| compound | system | functional | longitudinal sound speed along c at open circuit [km/s] |
|---|---|---|---|
| wurtzite AlN co-doped with Ca (8.33% of cation sites) and Ti (8.33% of cation sites) | fully relaxed, single Al₄₀Ca₄Ti₄N₄₈ SQS | PBEsol | 9.56 |